As_Ni in NiSi(111) (Ni/Si-terminated, site depth 0.5 Å), axes b < a < c, As relaxes off the site by r²SCAN+rVV10 on rescaled rev-vdW-DF2 geometries (remark: the same calculation in rev-vdW-DF2 missed its lab check on pure metals; reference state: metastable, as a structure with a displaced host atom lies over 1 eV lower) → segregation energy (from the like site 4.0 Å deep, negative if this site is favored) -2.86 eV
Al,Sc-codoped polar orthorhombic (Pca2_1) Hf₀.₅Zr₀.₅O₂ with Al on 6.25% and Sc on 6.25% of the cation sites and compensating vacancies on 3.12% of the O sites, stress-free, one quasi-random Hf14Zr14Al2Sc2O62 cell, single domain, axis 1 the long one and 3 along the polarization as counted from fluorite by LDA (remark: not checked against measurements; a more distorted form of the stress-free polar phase is lower) → elastic constant C44 69 GPa, elastic constant C55 66 GPa, elastic constant C66 109 GPa
alpha-Al₂O₃ in R-3c, rhombohedral, oxygen-site carbon (C_O), charge +2, C1 symmetry, atom: the defect's C, with 2 O and 3 Al as neighbours by r2SCAN → on-site force constant (stiffest axis, with all other atoms held) 29.8 eV/Å², on-site force constant (middle axis, with all other atoms held) 21.1 eV/Å², on-site force constant (softest axis, with all other atoms held) 14.5 eV/Å²
free pair of neutral tellurium and xenon atoms, lowest electronic state found, classical scattering by the repulsive part of the potential, by centre-of-mass energy by scalar-relativistic CCSD(T) (remark: not checked against measurements) → momentum-transfer cross section (at 100 eV) 6.35 Å², momentum-transfer cross section (at 300 eV) 3.94 Å²
neutral complex [WO(H₂PO₄)₂(OH)₂(H₂O)] in water, distorted octahedral, singlet, ligand bound by 2 phosphoryl O, protonated at phosphoryl O ×4; ligand, in any protonation state: phosphate by ωB97M-V/SMD//B3LYP-D4 with no outer waters → HOMO energy -10.926 eV, LUMO energy (may be a diffuse state) -0.451 eV, continuum solvation energy -222.9 kJ/mol, dipole moment 14.76 D
Σ13(320)[001] symmetric tilt GB in fcc Ag by r2SCAN → shortest Ag-Ag distance 2.62 Å
clean (001)-oriented monoclinic HfO₂ surface, Si atom (in C3H9Si; bonded to 3 C, and to O of the surface) of reacted SiMe3Cl (split into C3H9Si (on O) and Cl (on Hf)), coverage 0.95 per nm² by r²SCAN ΔSCF on r²SCAN+rVV10 geometries (remark: not checked against measurements; the surface is metastable, as it has a lower form; other products may be lower) → core-level Si 2p3/2 binding-energy shift (relative to Si bonded to 3 C and Cl in gaseous SiMe3Cl) -0.73 eV, initial-state part of the Si 2p3/2 shift (relative to Si bonded to 3 C and Cl in gaseous SiMe3Cl) 0.24 eV, final-state (screening) part of the Si 2p3/2 shift (relative to Si bonded to 3 C and Cl in gaseous SiMe3Cl) -0.97 eV
the gas-phase dissociative ionization e⁻ + WF5(OiPr) → WF5⁺ + OiPr + 2 e⁻ by ωB97M-V//ωB97X-D3(BJ) (remark: not checked against measurements) → thermochemical threshold energy at 0 K 13.05 eV